| compound | symmetry | case | method | remark | result |
|---|---|---|---|---|---|
| m-zirconia | - | carbon–titanium complex (C(O)–Ti(Zr)) | r²SCAN | some electrons of C_O–Ti_Zr(-3) may be the host's own | transition level ε(−2/−3) measured from the VBM 4.29 eV |
| Zn1.5Ni0.5P2O7 | C2/m | randomly mixed alloy | HSE | - | calculated bandgap 5.23 eV |